Formula  Space group  System  Method  Remark  Formation energy [eV per atom]
cesium ozonide  No. 14  -  LDA  doubtful: it includes the strain energy of another functional's geometry  -0.9
SrPbBaBN3  I4/mmm  -  vdW-DF3-opt1  -  -0.7
Sn₅Se₄  No. 14  -  PBEsol  -  -0.3
Sc₄HfCu₅  No. 123  -  MS1  doubtful: it includes the strain energy of another functional's geometry  -0.3
ZrTiSe₂Te₂  No. 6  freestanding sheet, 1 layer  PET-OMAD-S (machine-learned potential)  doubtful: it includes the strain energy of another functional's geometry  -1.0
B11 TiAu  -  -  r2SCAN  -  -0.5
TaMoSe4  Pm  sheet, 1 layer  r2SCAN+D3(BJ)-ATM+SOC  doubtful: it includes the strain energy of another functional's geometry  -0.8
Ti₄C₃Bi  No. 166  -  MACE-MPA-0 (machine-learned potential)  -  -0.7
Mg₃Zr₂TaZn₃Sn₃  No. 2  -  GAM  -  -0.1
LaYCu2Si2  P-3m1  -  AM05  doubtful: it includes the strain energy of another functional's geometry  -0.6
Bi₄S₂SeTe₃  No. 44  -  MACE-MPA-0 (machine-learned potential)  -  -0.1
CoNi₂Zn  No. 166  -  SevenNet-l3i5 (machine-learned potential)  -  -0.1